Simulation summary

perovskite-type Mn₄C by PBE (remark: doubtful) -> computed bandgap energy 0.00 eV